Calculated properties

According to r²SCAN, a (110) slab of triclinic ordered In0.5Al0.5Se [P-1] (film thickness 14.1 Å) has a CBM depth below vacuum of 3.90 eV. According to r²SCAN, a (100) slab of zircon gadolinium vanadate (film thickness 7.2 Å) has a CBM depth below vacuum of 4.09 eV. At the GGA-PBEsol level, a (100) slab of orthorhombic rubidium difluoroiodate [Pca21] (film thickness 8.4 Å) shows a CBM depth below vacuum of 2.37 eV. At the HSE level, a (11-20) slab of rhombohedral nickel trifluoride [R-3] (film thickness 4.8 Å) shows a CBM depth below vacuum of 7.95 eV. According to r²SCAN, a (100) slab of orthorhombic InGa2N2As [Imm2] (film thickness 3.4 Å) has a CBM depth below vacuum of 3.83 eV. At the r²SCAN level, Va_S⁰ (site 5 of 6) in a sheet of Sb3AsS6 (calculated in a cell of 40 atoms) (remark: doubtful) shows a CBM depth below vacuum of 4.42 eV. At the r²SCAN level, a (100) slab of orthorhombic Cu2NiO3 [Pmmn] (film thickness 3.9 Å) (remark: not the ground state) shows a CBM depth below vacuum of 4.75 eV. At the HSE12 level, a (100) slab of stannite Cu2HgGeS4 (film thickness 5.5 Å) shows a CBM depth below vacuum of 4.53 eV. According to r²SCAN, a (001) slab of orthorhombic ordered Sn0.25Ge0.75 [Cmcm] (4.2-Å-thick slab passivated with hydrogen) has a CBM depth below vacuum of 3.11 eV. At the r²SCAN level, a (100)-oriented slab of Rb2CdF2Cl2 (≈9-Å-thick layer with the outermost Cd substituted by Zn, indices in the ordered crystal's lattice basis) shows a CBM depth below vacuum of 1.86 eV. At the HSE level, a (100) slab of tetragonal CdHg4SSe4 [I-4m2] (film thickness 6.4 Å) shows a CBM depth below vacuum of 4.30 eV. At the GGA-PBEsol level, a (110)-oriented slab of PbSbO2I (≈11-Å-thick layer with the outermost I substituted by Br, indices in the ordered crystal's lattice basis) shows a CBM depth below vacuum of 3.48 eV.